When the neutral F self-interstitial (F$_{\mathrm{i}}$) in Rb$_2$CrF$_5$ (rubidium chromium fluoride) [No. 123] (32-atom cell) is calculated with DD-r2SCANH, the calculated widest gap near the Fermi level is 6.609 eV, the calculated gap between filled and empty levels is 3.554 eV, the net spin moment of the cell is 1 μB and the largest spin moment on one atom is 2.572 μB.
When an In dopant on a Mg site (In$_{\mathrm{Mg}}$) (site 2 of 3) in Ba-Mg-Ag compound BaMg$_6$Ag$_2$ [No. 123] (4.17% In) is calculated with r2SCAN-L, the density of states within about 0.4 eV of the Fermi level is 0.492 states/eV per atom.
When a (311) slab of Ir-Sn compound IrSn$_2$ (about 8 Å thick, with Ge for the outermost Sn) is calculated with DFT-HSE06, the work function is 4.69 eV.
When Ge$_4$S$_2$Se$_3$Sn (11$\bar{2}$0) [No. 160] (3.9 Å film) is calculated with DFT-r2SCAN, the electron affinity is 3.85 eV.
When the Sc-Rh-Cu compound Sc$_3$Rh$_4$Cu [No. 166] is calculated with SOGGA (remark: doubtful: it includes the strain energy of another functional's geometry), the formation energy is -0.73 eV per atom.
When neutral antisite Ga on the Sc sublattice (Ga$_{\mathrm{Sc}}$) in Sc$_3$GaO (scandium gallium oxide) [No. 221] (40-atom cell, from the pure elements) is calculated with DFT-HSE06 (remark: doubtful: it includes the strain energy of another functional's geometry), the formation energy is 1.83 eV.
We ran DFT-r2SCAN on Ti substituting for Fe in ε-FeSi [P213] (1 in 16) and found that its net spin moment of the cell is 10.04 μB and its largest spin moment on one atom is 1.654 μB.
We ran DFT-r2SCAN on a neutral Ca vacancy (V$_{\mathrm{Ca}}$) (14-fold site) in Ca$_5$Zn$_2$Sb (calcium zinc antimonide) [No. 69] (32-atom cell) and found that its mean outward shift of the defect site's first shell of neighbours is -0.046 Å and its largest shift of a host atom is 0.216 Å.